Simulation summary

Task: estimate the HSE result for WNb (R3).
Answer: DOS within ~0.2 eV of EF 0.699 states/eV per atom

Q: What does HSE give for Ti4Mo3Pt (Pmmm)?
A: The DOS within ~0.2 eV of EF is 0.863 states/eV per atom.

Q: What does HSE give for Ti6InBi (P-6m2)?
A: The DOS within ~0.2 eV of EF is 0.846 states/eV per atom.

Task: estimate the GGA-PBEsol result for fluorite-type CoSi2 (Fm-3m) (+2.25% shear strain between [110] and [001]).
Answer: DOS within ~0.2 eV of EF 0.345 states/eV per atom, mean Fermi velocity ⟨vF⟩ 7.383 10⁵ m/s, strain energy 2.054 meV per atom and shearing stress 2.262 GPa

Q: What does WC give for Ga3AlN3As (Pm) (+2.4% biaxial strain in the (001) plane)?
A: The DOS within ~0.2 eV of EF is 0.046 states/eV per atom.

Task: estimate the r2SCAN+SOC result for Zr2Ir3Cd2 (R-3m) (uniaxially strained by +2.4% along [1-100]).
Answer: DOS within ~0.2 eV of EF 0.466 states/eV per atom

Task: estimate the BLYP result for VNi2 (Cmcm).
Answer: DOS within ~0.2 eV of EF 0.793 states/eV per atom, degree of spin polarisation around EF 8.66 % and largest on-site spin moment 0.400 μB

Q: What does HSE give for Si3C (P-4m2)?
A: The DOS within ~0.2 eV of EF is 0.065 states/eV per atom.

Task: estimate the GGA-PBEsol result for In3AlSb2As2 (R3m) ((0001) plane strained biaxially by +1.2%).
Answer: DOS within ~0.2 eV of EF 0.041 states/eV per atom, strain energy 2.647 meV per atom and mean biaxial stress (tension positive) 1.163 GPa

Q: What does TASK give for VCu (Cmmm)?
A: The DOS within ~0.2 eV of EF is 0.996 states/eV per atom and the mean Fermi velocity ⟨vF⟩ is 2.968 10⁵ m/s.

Task: estimate the GGA-PBEsol result for Co3Ag2Cu3 (P3m1).
Answer: DOS within ~0.2 eV of EF 0.624 states/eV per atom, degree of spin polarisation around EF -48.41 %, modulus of rigidity (Hill average) 58.87 GPa, VRH Young's modulus 158.0 GPa, elastic tensor component C11 276.9 GPa and elastic tensor component C12 144.5 GPa

Q: What does SCAN give for YScC (P2/m)?
A: The DOS within ~0.2 eV of EF is 0.762 states/eV per atom.

Task: estimate the r²SCAN result for Pt (Cmcm).
Answer: DOS within ~0.2 eV of EF 1.534 states/eV per atom, mean Fermi velocity ⟨vF⟩ 4.461 10⁵ m/s and E − E_fcc 58.88 meV per atom

Task: estimate the HSE result for Ba2SrCaAu (P4/mmm).
Answer: DOS within ~0.2 eV of EF 0.828 states/eV per atom

Q: What does optB88-vdW give for δ-Pd2Al3 (P-3m1) (at 3 GPa)?
A: The DOS within ~0.2 eV of EF is 0.235 states/eV per atom.

Task: estimate the PBEsol+D3 result for HgGaS2 (I4/mcm) (at the lattice parameters of InGaS2).
Answer: DOS within ~0.2 eV of EF 0.314 states/eV per atom

Task: estimate the LDA result for Ca2Ag2Al (Immm).
Answer: DOS within ~0.2 eV of EF 0.473 states/eV per atom

Q: What does r²SCAN give for Ga3GeSe2 (Immm)?
A: The DOS within ~0.2 eV of EF is 0.215 states/eV per atom, the modulus of rigidity (Hill average) is 42.14 GPa, the VRH Young's modulus is 103.9 GPa, the polycrystalline Poisson's ratio ν (Hill average) is 0.233, the speed of sound (longitudinal, polycrystalline) is 4.451 km s⁻¹ and the transverse sound velocity vt of the polycrystalline aggregate is 2.627 km s⁻¹.

Q: What does r²SCAN give for ZrInGa2 (I-4m2) (at the lattice parameters of ZrInAl2)?
A: The DOS within ~0.2 eV of EF is 0.288 states/eV per atom, the mean Fermi velocity ⟨vF⟩ is 7.452 10⁵ m/s, the free-carrier plasma energy averaged over all directions is 4.966 eV, the in-plane Drude plasma frequency is 5.097 eV, the Drude plasma frequency for light polarized along c is 4.693 eV and the orientation-averaged ρλ product is 16.47 10⁻¹⁶ Ω m².

Q: What does r2SCAN+D3(BJ) give for Nb2Ru (P-3m1) (under an applied pressure of 8 GPa)?
A: The DOS within ~0.2 eV of EF is 0.429 states/eV per atom.

Q: What does optB88-vdW give for ZnRuAs (P-62m)?
A: The DOS within ~0.2 eV of EF is 0.532 states/eV per atom.

Task: estimate the optB88-vdW result for MgCuAl (Imma) (under an applied pressure of 5 GPa).
Answer: DOS within ~0.2 eV of EF 0.227 states/eV per atom

Q: What does rSCAN give for Ru2NiAl3 (P-3m1) ((0001)-plane biaxial strain: +4.5%, cell clamped out of plane)?
A: The DOS within ~0.2 eV of EF is 0.245 states/eV per atom.

Task: estimate the HSE result for strontium nitride (Sr3N2) (P-3m1).
Answer: DOS within ~0.2 eV of EF 0.498 states/eV per atom

Task: estimate the vdW-DF-cx result for VRu2Zn (P4/mmm).
Answer: DOS within ~0.2 eV of EF 0.693 states/eV per atom and mean Fermi velocity ⟨vF⟩ 3.506 10⁵ m/s

Task: estimate the LDA result for Ge5SiC2 (R3m).
Answer: DOS within ~0.2 eV of EF 0.101 states/eV per atom

Task: estimate the GGA-PBEsol result for ordered Mg0.5Hg1.5La (P4/mmm).
Answer: DOS within ~0.2 eV of EF 0.793 states/eV per atom, modulus of rigidity (Hill average) 21.82 GPa, VRH Young's modulus 57.73 GPa, elastic tensor component C11 61.52 GPa, elastic tensor component C12 41.53 GPa and elastic tensor component C13 53.35 GPa

Task: estimate the r²SCAN result for VRuCo2 (P4/mmm).
Answer: DOS within ~0.2 eV of EF 0.892 states/eV per atom and mean Fermi velocity ⟨vF⟩ 3.458 10⁵ m/s

Task: estimate the GGA-PBEsol result for Rh2In3 (P-3m1) (-2.4% uniaxial strain along [0001], other dimensions held).
Answer: DOS within ~0.2 eV of EF 0.643 states/eV per atom, strain energy 9.155 meV per atom and σ (uniaxial, tension positive) -6.846 GPa

Task: estimate the GGA-PBEsol result for V4AuAlC2 (P-6m2).
Answer: DOS within ~0.2 eV of EF 0.475 states/eV per atom, modulus of rigidity (Hill average) 121.6 GPa, VRH Young's modulus 303.5 GPa, elastic tensor component C11 373.2 GPa, elastic tensor component C12 108.4 GPa and elastic tensor component C13 123.1 GPa

Q: What does MS-PBEl give for BaZnSi (P63/mmc)?
A: The DOS within ~0.2 eV of EF is 0.238 states/eV per atom.

Q: What does GGA-PBEsol give for Ti2Si (P4/nmm)?
A: The DOS within ~0.2 eV of EF is 0.873 states/eV per atom, the free-carrier plasma energy averaged over all directions is 3.564 eV, the in-plane Drude plasma frequency is 3.840 eV, the Drude plasma frequency for light polarized along c is 2.935 eV, the orientation-averaged ρλ product is 12.74 10⁻¹⁶ Ω m² and the in-plane ρλ product is 11.38 10⁻¹⁶ Ω m².